{"compound": "Ti2O", "space_group": "P42/mnm", "method": "HSE06", "theoretical bandgap [eV]": 0.0}
{"compound": "LuNbO4", "space_group": "C2/c", "system": "on the lattice of BiNbO4", "method": "RS-DDH", "theoretical bandgap [eV]": 5.7}
{"compound": "LaNiCuGa", "space_group": "R3m", "system": "+3% uniaxial strain along [1-100]", "method": "HSE06", "theoretical bandgap [eV]": 0.0}
{"compound": "HfTaV2C4", "space_group": "Cmmm", "method": "LDA", "theoretical bandgap [eV]": 0.0}